First-principles data

PdAgO2 [Pmmm] ((001)-plane biaxial strain: -1%) was studied in DFT-PBEsol, where its volume equals 13.3 Å³/atom.

B5P3AsSb [R3m] (+1.8% shear strain between [1-100] and [0001]) was studied in GFN1-xTB (tight binding), where its energy relative to the unstrained cell equals 1.346 meV/atom and its shear stress equals 1.821 GPa.

In2Ga3P2As3 [R3m] was studied in PET-OMAD-S (machine-learned potential), where its elastic constant C44 equals 28.23 GPa, its Poisson's ratio (Hill average) equals 0.282, its Vickers hardness (empirical estimate) equals 4.919 GPa, its longitudinal speed of sound in a polycrystal equals 4.607 km/s, its transverse speed of sound in a polycrystal equals 2.537 km/s and its elastic Debye temperature equals 292.6 K.

BaTaO3 [Pm-3m] was studied in LDA+SOC, where its density of states within about 0.2 eV of the Fermi level equals 0.221 states/eV per atom.

P4SeS [P-1] was studied in r²SCAN+D3(BJ) (remark: doubtful), where its mean electron effective mass equals 0.25 m_e.

gamma′-Ni3Al ((110)-plane biaxial strain: +2.4%) was studied in HISS, where its net magnetic moment equals 0.31 μB/atom. As measured, unstrained Ni3Al (L12, Pm-3m) has a saturation moment per atom of 0.0575 μB.

Within AM05, MnFe2Si [Fm-3m] (+1.5% uniaxial strain along [001]) is found to have a net magnetic moment of 0.75 μB/atom. As measured, unstrained MnFe2Si (L2_1, Fm-3m) has a saturation moment per atom of 0.583 μB.

Within DFT-PBEsol, K2YO6I [Fm-3m] is found to have a volume of 13.8 Å³/atom.

CaYPdAg [F-43m] was studied in DFT (LDA), where its volume equals 21.0 Å³/atom.

GaPOTeSe2 [P1] was studied in DFT-PBEsol, where its transverse speed of sound in a polycrystal equals 1.793 km/s and its elastic Debye temperature equals 202.8 K.

Within PET-OMat-S (machine-learned potential), Pb6S3SeTe2 [C2/m] (+5.4% shear strain between [010] and [100]) is found to have a lowest optical phonon at the zone centre (negative if imaginary) of -47.10 cm⁻¹.

AgAuCl4 [C2/c] (+2% equibiaxial strain in (001), other strain components zero) was studied in r²SCAN+D3(BJ), where its lowest optical phonon at the zone centre (negative if imaginary) equals 23.90 cm⁻¹.